Computed values

Cs2AgNbS4 (space group P-1), Cd substituting for Ag, 1 in 4 by r2SCAN+rVV10 => net spin moment of the cell 1 μB, largest spin moment on one atom 0.528 μB
tetragonal AlMnSi (space group I4mm, tetragonal), bismuth at the silicon position (BiSi), on 1 of 16 sublattice sites by DFT-r2SCAN => net spin moment of the cell 1 μB, largest spin moment on one atom 0.315 μB
orthorhombic CsCuS (space group Cmcm, orthorhombic), phosphorus at the sulfur position (PS), on 1 of 12 sublattice sites by DFT-PBEsol => net spin moment of the cell 1 μB, largest spin moment on one atom 0.247 μB
Cu2Cr3SbS8 (space group R-3m), Ag substituting for Cu, 1 in 4 by HISS => net spin moment of the cell 17.92 μB, largest spin moment on one atom 2.914 μB
monoclinic K2Te5 (space group C2/m, monoclinic), antimony at the tellurium position (SbTe) (4-fold site), on 1 of 20 sublattice sites by DFT-r2SCAN (remark: doubtful: the moment doesn't fit the electron count, so bands are partly filled on this k-mesh) => net spin moment of the cell 0.750 μB, largest spin moment on one atom 0.085 μB
2H-MoSe2 (space group P63/mmc), Rh substituting for Mo, 1 in 8 by r2SCANh => net spin moment of the cell 3 μB, largest spin moment on one atom 1.014 μB
monoclinic LaNiS3Sc (space group P2_1/m, monoclinic), phosphorus at the sulfur position (PS) (4-fold site), on 1 of 12 sublattice sites by DFT-HSE06 (remark: doubtful) => net spin moment of the cell 0.500 μB, largest spin moment on one atom 0.817 μB
cubic HgYb (space group Pm-3m, cubic), titanium at the ytterbium position (TiYb), on 1 of 16 sublattice sites by DFT-PBEsol (remark: doubtful) => net spin moment of the cell 1.266 μB, largest spin moment on one atom 1.033 μB
cubic Ni2GeO4 (nickel germanate) (space group Fd-3m, cubic), palladium at the nickel position (PdNi), on 1 of 8 sublattice sites by PBEsol+U (remark: doubtful: the moment doesn't fit the electron count, so bands are partly filled on this k-mesh) => net spin moment of the cell 12.11 μB, largest spin moment on one atom 1.738 μB
trigonal SeSn3Te2 (space group P-3m1, trigonal), chlorine at the selenium position (ClSe), on 1 of 4 sublattice sites by DFT-PBEsol (remark: doubtful) => net spin moment of the cell 0.377 μB, largest spin moment on one atom 0.016 μB
rhombohedral AgIrNi2O6 (space group R3, rhombohedral), cobalt at the nickel position (CoNi) (3-fold site), 12.5% Co doping by DFT-HSE06 (remark: doubtful) => net spin moment of the cell 11 μB, largest spin moment on one atom 1.710 μB
rhombohedral K4Sb2Zn (space group R-3m, rhombohedral), gallium at the zinc position (GaZn), on 1 of 4 sublattice sites by DFT-r2SCAN => net spin moment of the cell 0.926 μB, largest spin moment on one atom 0.128 μB
Sc2PbZrO6 (space group R3), neutral Sc vacancy (site 2 of 2), 70-atom cell by DFT-PBEsol => net spin moment of the cell 1 μB, largest spin moment on one atom 0.185 μB
triclinic C4K3N4O2Re (space group P-1, triclinic), boron at the carbon position (BC) (site 1 of 2), on 1 of 8 sublattice sites by WC => net spin moment of the cell 1 μB, largest spin moment on one atom 0.520 μB
tetragonal Cu2ZnSnS4 (CZTS) (space group I-4, tetragonal), bismuth at the tin position (BiSn), on 1 of 5 sublattice sites by DFT-r2SCAN => net spin moment of the cell 0.924 μB, largest spin moment on one atom 0.085 μB
trigonal Bi2CaMn2 (space group P-3m1, trigonal), iron at the manganese position (FeMn), on 1 of 12 sublattice sites by DFT-r2SCAN (remark: doubtful: the moment doesn't fit the electron count, so bands are partly filled on this k-mesh) => net spin moment of the cell 1.137 μB, largest spin moment on one atom 4.443 μB